formula	space group	functional	net magnetic moment [μB/atom]
PdSb2O6	P4_2/mnm	r2SCAN	0.0
RhF4	Cmmm	r2SCAN+rVV10	0.0
KTl2TcI8	P2/m	r2SCAN+rVV10	0.0
C12H12CuN10O6	P-1	r2SCAN+rVV10	0.0